Computed values

| Formula | Case | Functional | Remark | Standard Gibbs free energy change at 25 °C [kJ mol⁻¹] |
|---|---|---|---|---|
| the aqueous conversion of [Ti(C2O4)(H2O)4]⁺ (octahedral, doublet, ligand bound by 2 carboxyl O) to [Ti(C2HO4)(OH)(H2O)4]⁺ (octahedral, doublet, ligand bound by 1 carboxyl O, protonated at carboxyl O) | balanced by liquid water; ligand, in any protonation state: oxalate | PBE0-D3(BJ)/SMD//B3LYP-D4 with no outer waters | not checked against measurements | 29.1 |
| the aqueous conversion of [VO(NH3)(OH)(H2O)3]⁺ (distorted octahedral, doublet) to [VO(NH3)(OH)(H2O)2]⁺ (trigonal bipyramidal, doublet) | balanced by liquid water | LC-ωPBE-D3(BJ)/SMD//B3LYP-D4 with no outer waters | not checked against measurements | -3.4 |
| aqueous conversion of [Zr(C2H4NO2)(OH)2(H2O)3]⁺ (pentagonal bipyramidal, singlet, ligand bound by 1 amine N and 1 carboxyl O) to [Zr(C2H5NO2)(OH)3(H2O)2]⁺ (octahedral, singlet, ligand bound by 1 carboxyl O, protonated at amine N) | balanced by liquid water; ligand, in any protonation state: glycinate | PBE0-D3(BJ)/SMD//B3LYP-D4 with no outer waters | not checked against measurements | -3.2 |
| aqueous conversion of [Ce(C6H12NO4)(H2O)4]²⁺ (dodecahedral, doublet, ligand bound by 2 alcohol OH, 1 amine N and 1 carboxyl O, protonated at coordinated alcohol O ×2) to [Ce(C6H12NO4)(H2O)5]²⁺ (capped square antiprismatic, doublet, ligand bound by 2 alcohol OH, 1 amine N and 1 carboxyl O, protonated at coordinated alcohol O ×2) | balanced by liquid water; ligand, in any protonation state: bicinate | ωB97M-V/SMD//B3LYP-D4 with 12 explicit outer waters and a learned potential's vibrations | not checked against measurements; unsure by about 10 kJ/mol | 4.0 |
| aqueous conversion of [Y(C2H4O7P2)(H2O)4]⁻ (capped trigonal prismatic, singlet, ligand bound by 3 phosphoryl O, protonated at alcohol O) to [Y(C2H5O7P2)(OH)(H2O)6]⁻ (square antiprismatic, singlet, ligand bound by 1 phosphoryl O, protonated at alcohol O and phosphoryl O) | balanced by liquid water; ligand, in any protonation state: 1-hydroxyethane-1,1-diphosphonate | ωB97M-V/SMD//B3LYP-D4 with 12 explicit outer waters and a learned potential's vibrations | not checked against measurements; unsure by about 10 kJ/mol | 1.0 |
| aqueous conversion of [Bi(NO3)2(H2O)4]⁺ (distorted dodecahedral, singlet, ligand bound by 4 O) to [Bi(NO3)2(H2O)5]⁺ (dodecahedral, singlet, ligand bound by 3 O) | balanced by liquid water; ligand, in any protonation state: nitrate | LC-ωPBE-D3(BJ)/SMD//B3LYP-D4 with no outer waters | not checked against measurements | 9.7 |
| the aqueous conversion of C4H5O5⁻ (singlet, protonated at alcohol O and carboxyl O) to C4H5O5⁻ (singlet, closed by a hydrogen bond from an acidic OH to another of its oxygens, protonated at alcohol O and carboxyl O) | ligand, in any protonation state: L-malate | ωB97M-V/SMD//B3LYP-D4 with no outer waters | not checked against measurements | -13.6 |
| the aqueous conversion of [Cu(C6H12NO4)(H2O)2]⁺ (distorted octahedral, doublet, ligand bound by 2 alcohol OH, 1 amine N and 1 carboxyl O, protonated at coordinated alcohol O ×2) to [Cu(C6H12NO4)(H2O)3]⁺ (octahedral, doublet, ligand bound by 1 alcohol OH, 1 amine N and 1 carboxyl O, protonated at alcohol O and coordinated alcohol O) | balanced by liquid water; ligand, in any protonation state: bicinate | r²SCAN-D4/SMD//B3LYP-D4 with no outer waters | not checked against measurements | 15.0 |
| aqueous conversion of [Co(C6H18N4)(H2O)2]²⁺ (octahedral, quartet, ligand bound by 4 amine N) to [Co(C6H18N4)(H2O)]²⁺ (trigonal bipyramidal, quartet, ligand bound by 4 amine N) | balanced by liquid water; ligand, in any protonation state: triethylenetetramine | PBE0-D3(BJ)/SMD//B3LYP-D4 with no outer waters | not checked against measurements | -2.2 |
| the aqueous conversion of [Zn(C3H4N2)3(H2O)3]²⁺ (octahedral, singlet, ligand bound by 3 ring N, protonated at ring N ×3) to [Zn(C3H4N2)3(H2O)2]²⁺ (trigonal bipyramidal, singlet, ligand bound by 3 ring N, protonated at ring N ×3) | balanced by liquid water; ligand, in any protonation state: imidazole | PBE0-D3(BJ)/SMD//B3LYP-D4 with no outer waters | not checked against measurements | -17.7 |
| the aqueous conversion of [Mn(C2H7O7P2)(H2O)4]⁺ (octahedral, sextet, ligand bound by 2 phosphoryl O, protonated at alcohol O and phosphoryl O ×3) to [Mn(C2H7O7P2)(H2O)3]⁺ (octahedral, sextet, ligand bound by 1 alcohol OH and 2 phosphoryl O, protonated at coordinated alcohol O and phosphoryl O ×3) | balanced by liquid water; ligand, in any protonation state: 1-hydroxyethane-1,1-diphosphonate | LC-ωPBE-D3(BJ)/SMD//B3LYP-D4 with no outer waters | not checked against measurements | 3.3 |
| aqueous conversion of [WCl(OH)4(H2O)]⁻ (octahedral, triplet) to [WCl(OH)4]⁻ (trigonal bipyramidal, triplet) | equation balanced using liquid H2O | ωB97M-V/SMD//B3LYP-D4 with no outer waters | not checked against measurements | 0.7 |